First-principles data

Compound  Space group  Case  Theory  Substitution energy [eV]
La3Co2Sn7  P2/m  substitutional zinc on the cobalt site (Zn_Co), substitution level 1/4  SevenNet-l3i5 (machine-learned potential)  0.56
YPtP  P-6m2  substitutional scandium on the yttrium site (Sc_Y), substitution level 1/12  DFT-PBEsol  0.58